Calculated properties

Crystal, Space group, System, Functional, Remark, Result
RbTiPBr₂ (11-20) surface, P-6m2, 6.3 Å thick layer, DFT (PBE), -, IP 4.4 eV
HfZrTi₃N₅, Imm2, -, DFT (LDA), doubtful: it includes the strain energy of another functional's geometry, "energy of mixing ΔE_mix (reference states: HfZr₄N₅ and HfTi₄N₅, both in space group Immm) 30.52 meV/atom"